Calculated properties

[DD-RSH-CAM with spin-orbit coupling] CdZn2Te3 (space group Cc): computed energy gap = 2.16 eV
[r2SCAN] Be3Co (space group Fm-3m): ΔEf = -0.14 eV per atom
[diffusion Monte Carlo on cohesion (with LDA's fixed nodes, against r²SCAN)] cubic rubidium selenide: diffusion Monte Carlo correction to the cohesive energy = 0.07 eV per atom
[G0W0 with spin-orbit coupling] thortveitite-type In2Ge2O7 (space group C2/m): computed energy gap = 4.49 eV; vs experiment: band gap 4.43 eV